{"formula": "(110)-oriented Au2Zr3Hf surface", "sg": "No. 99", "case": "9.2 Å film", "xc": "r2SCAN", "mean distance to the closest neighbouring atom [Å]": 2.869, "slab thickness d between the centres of the outermost atoms [Å]": 7.100, "minimum atomic pair distance r_min [Å]": 2.781}